Computed values

| crystal | space group | case | theory | remark | result |
|---|---|---|---|---|---|
| ordered MgBr₀.₂₅Cl₀.₂₅I₁.₅ | #8 | - | r²SCAN+D3(BJ) | - | electron effective mass 0.49 m_e |
| Ir1 La1 O6 Po1 | #149 | - | rev-vdW-DF2+U | - | computed band gap 0.37 eV |
| AlB2N3 | P3m1 | -1% biaxial strain in the (11-20) plane | PBEsol | - | energy relative to the unstrained cell 3.414 meV/atom; mean in-plane stress, positive in tension -7.380 GPa |
| Cu1 Ga3 P2 Te2 | #115 | - | SG4 | - | shear modulus (Hill average) 34.39 GPa; Young's modulus (Hill average) 88.64 GPa; elastic constant C11 123.9 GPa; elastic constant C12 31.57 GPa; elastic constant C13 53.93 GPa |
| As2 Fe3 Ni3 Sb1 | #189 | - | PBEsol+DMFT | not the ground state | largest lasting moment of a d shell in the paramagnet 2.082 μB; largest instantaneous moment of a d shell 2.479 μB |
| RhAgCu4 | F-43m | - | vdW-DF-cx | - | formation energy 0.11 eV/atom |
| Lu1 O6 Sc3 | #146 | - | HSE06 | doubtful: it includes the strain energy of another functional's geometry | formation energy -3.70 eV/atom |
| Co1 Ni7 | #225 | - | LDA | - | spin polarisation near the Fermi level -79.00 %; largest spin moment on one atom 1.558 μB |